Computed values

With r²SCAN+D3(BJ), we obtain for Ga2Al4N3As3 [P3m1] an electronic DOS in a window of about ±0.4 eV centered on the Fermi energy of 0.078 states/eV per atom.